{"formula": "electron-attachment-induced NiPr2 loss from gas-phase SiH3(NiPr2) giving SiH3⁻", "xc": "r²SCAN-D4//ωB97X-D3(BJ)", "remark": "not checked against measurements", "Eth (thermochemical, 0 K) [eV]": 2.09}